WN in Pnma by DFT-PBEsol => density of states within about 0.2 eV of the Fermi level 0.406 states/eV per atom, shear modulus (Hill average) 231.9 GPa, Young's modulus (Hill average) 582.2 GPa, energy relative to the WC type structure -111.0 meV/atom, Poisson's ratio (Hill average) 0.255, longitudinal speed of sound in a polycrystal 6.553 km/s [observed: WN (phase not stated): Young's modulus = 390 GPa (single crystal)]
Ca3Si5 in P-62m by DFT (r2SCAN) => density of states within about 0.2 eV of the Fermi level 0.349 states/eV per atom
rhombohedral Ni3Se2 in R32 by WC => density of states within about 0.2 eV of the Fermi level 0.448 states/eV per atom
Ta3Zn in Pm-3n by BEEF-vdW => density of states within about 0.2 eV of the Fermi level 1.356 states/eV per atom
MgNi2Al in P4/mmm, uniaxial strain ε = +2.25% along [110] by DFT (LDA) => density of states within about 0.2 eV of the Fermi level 0.522 states/eV per atom, mean Fermi velocity 5.097 10⁵ m/s, energy relative to the unstrained cell 1.973 meV/atom, uniaxial stress, positive in tension 2.902 GPa
HfNbSe2Te2 in P-3m1 by r2SCAN+rVV10 => density of states within about 0.2 eV of the Fermi level 0.543 states/eV per atom
Ag2CuSiTe4 in I-42m by r2SCAN-L => density of states within about 0.2 eV of the Fermi level 0.537 states/eV per atom
Mg2Cu2Al in Immm, using the Mg2Pd2Al cell parameters by vdW-DF-C09 => density of states within about 0.2 eV of the Fermi level 0.292 states/eV per atom